First-principles data

At the r2SCAN level, Si₃GeO₈ (P1, No. 1) shows a highest Γ-point phonon frequency of the simulation cell of 1175 cm-1 and a mixing energy relative to GeO₂ and SiO₂ in the Ama2 structure of 6.366 meV/atom.
At the r2SCAN level, CdHg₂ZnSTe₃ (Amm2, No. 38) shows a highest Γ-point phonon frequency of the simulation cell of 216.7 cm-1 and a mixing energy relative to Cd₃ZnSTe₃ and Hg₃ZnSTe₃ in the Amm2 structure of 10.23 meV/atom.
According to LDA, Pb₄Te₂Br₃Cl (Cm, No. 8) has a highest Γ-point phonon frequency of the simulation cell of 159.1 cm-1.
According to rigid-ion Morse (force field), ilmenite-type ZnGeO3 (R-3) has a highest Γ-point phonon frequency of the simulation cell of 866.4 cm-1.
According to MACE-MPA-0 (machine-learned potential), theta-MnN (I4/mmm) (+1.5% uniaxial strain along [110]) (remark: doubtful) has a highest Γ-point phonon frequency of the simulation cell of 322.3 cm-1, a strain energy E_s of 0.873 meV/atom and a stress along the uniaxial loading direction (positive for tension) of 2.007 GPa.
According to HSE06+D3, Al4S4IClBr2 (P1) has a highest Γ-point phonon frequency of the simulation cell of 562.5 cm-1 and a mixing energy relative to Al₂S₂ClBr and Al₂S₂IBr in the Cm structure of -2.591 meV/atom.
According to HSE06, Li₃Nb₂VCo₃Al₃ (Imm2, No. 44) has a highest Γ-point phonon frequency of the simulation cell of 551.1 cm-1 and a mixing energy relative to LiNbCoAl and LiVCoAl in the F-43m structure of 8.924 meV/atom.
At the HSE06 level, Ba₂ZrSnO₆ (R-3, No. 148) shows a highest Γ-point phonon frequency of the simulation cell of 789.7 cm-1.